Calculated properties

PET-OMat-S (machine-learned potential) run on AlBN2 [P-4m2], biaxial ε∥ = +3%, (110) plane finished: elastic strain energy = 20.66 meV atom⁻¹, direction-averaged in-plane stress σip (positive for tension) = 12.95 GPa